Calculated properties

- underdense amorphous InGaZnO₄ of density 5.53 g/cm³, Ga atom (bonded to 4 O; 2.90 Å from the defect) at an O vacancy (charge 0; the missing O was bonded to 2 Ga and 2 Zn; nearest metals Ga at 1.2 Å, Zn at 1.8 Å, Zn at 1.9 Å, Ga at 2.6 Å and Ga at 2.9 Å): DFT (r2SCAN) (remark: such values missed their lab check; a learned potential made the glass) ⁷¹Ga C_Q -20.6 MHz, electric field gradient asymmetry parameter 0.45
- a-Ga₂O₃, Ga atom (bonded to 5 O; to 4 O without the defect; 3.47 Å from the defect) at an O vacancy (charge +2; the missing O was bonded to 3 Ga; nearest metals Ga at 2.4 Å, Ga at 2.5 Å, Ga at 2.6 Å, Ga at 3.5 Å and Ga at 3.5 Å): DFT (r2SCAN) (remark: such values missed their lab check; a learned potential made the glass; includes a lasting rearrangement of the glass) ⁷¹Ga C_Q -35.7 MHz, electric field gradient asymmetry parameter 0.36
- amorphous InGaZnO_x (In/Ga/Zn molar ratio 1/2/1), Ga atom (bonded to 5 O; 3.80 Å from the defect) at an O vacancy holding one H (charge +1; as H on metal; the missing O was bonded to 1 In, 1 Ga and 1 Zn; nearest metals Ga at 1.8 Å, In at 2.1 Å, Zn at 2.5 Å, Ga at 2.8 Å and Zn at 3.4 Å): LAK on r²SCAN geometries (remark: such values missed their lab check; a learned potential made the glass) ⁷¹Ga C_Q -30.0 MHz
- amorphous In-Ga oxide (In:Ga = 1:5), Ga atom (bonded to 4 O; 2.68 Å from the defect) at interstitial H (charge +1; as a hydroxyl; nearest metals Ga at 2.3 Å, Ga at 2.6 Å, Ga at 2.6 Å, Ga at 2.7 Å and Ga at 2.9 Å): DFT (r2SCAN) (remark: such values missed their lab check; a learned potential made the glass) ⁷¹Ga C_Q 19.1 MHz, electric field gradient asymmetry parameter 0.73
- amorphous InGaZnO_x (In/Ga/Zn molar ratio 2/3/1), Ga atom (with a share of the trapped electrons; neighbours O at 1.85, 1.91 and 1.95 Å; nearest metal In at 2.75 Å; 1.55 Å from the defect) at an O vacancy (charge 0; the missing O was bonded to 2 In, 1 Ga and 1 Zn; nearest metals Ga at 1.6 Å, In at 1.7 Å, Zn at 2.1 Å, In at 2.5 Å and In at 3.5 Å): DFT (r2SCAN) (remark: such values missed their lab check; a learned potential made the glass) ⁷¹Ga C_Q -14.1 MHz, electric field gradient asymmetry parameter 0.29